According to scalar-relativistic ωB97M-V, an isolated Ru⁰–Te⁰ atom pair (lowest-energy electronic solution found, head-on encounter, energy as ECM) (remark: not checked against measurements) has a minimum internuclear distance at a collision energy of 1 eV of 1.936 Å, a minimum internuclear distance at a collision energy of 3 eV of 1.860 Å, a minimum internuclear distance at a collision energy of 10 eV of 1.699 Å, a minimum internuclear distance at a collision energy of 30 eV of 1.491 Å, a minimum internuclear distance at a collision energy of 100 eV of 1.224 Å and a minimum internuclear distance at a collision energy of 300 eV of 0.968 Å. At the transition-state theory on optB88-vdW//r²SCAN+rVV10 level, the reaction N-H* + Ru(PhEt)(Et-chd) → N-Ru(Et-chd)(PhEt·H)* (Ru(PhEt)(Et-chd) = (1-ethyl-1,4-cyclohexadiene)(ethylbenzene)ruthenium) on a-Si3N4 with 4.3 NH2/nm² and 4.3 NH/nm² (in-plane cell area 1.16 nm², pressure of the gas 10 Pa) (remark: r2SCAN+rVV10 missed its lab check on sticking probabilities; a lower path may exist; crowded by its periodic images; its edge-sharing tetrahedra may be unusually reactive; one patch of a glass that a learned potential made; the adsorbed and transition states count from slightly different forms of the surface; the product can fall back, so it assumes a further step that takes 1 s; the reference surface relaxed to a lower form; the slab has a lower form; with estimated vibrations) shows a log₁₀ of the net reaction rate per surface site (s⁻¹) at 150 °C, side reactions ignored of -15.0, a log₁₀ of the net reaction rate per surface site (s⁻¹) at 250 °C, side reactions ignored of -15.1, a log₁₀ of the net reaction rate per surface site (s⁻¹) at 350 °C, side reactions ignored of -15.2 and a log₁₀ of the net reaction rate per surface site (s⁻¹) at 450 °C, side reactions ignored of -15.3.